* orthorhombic Ca$_2$Pb (Pnma): HSE06 theoretical smallest direct band-gap energy E$_g$,dir 0.28 eV [observed: band gap = 0.46 eV (PbCl2 type)]
* tetragonal LaBiOSe$_2$ (P4/nmm): HSE06+D3 theoretical smallest direct band-gap energy E$_g$,dir 0.92 eV, density 7.26 g/cm3, decomposition energy ΔE$_d$ (compound minus competing phases) 3 meV/atom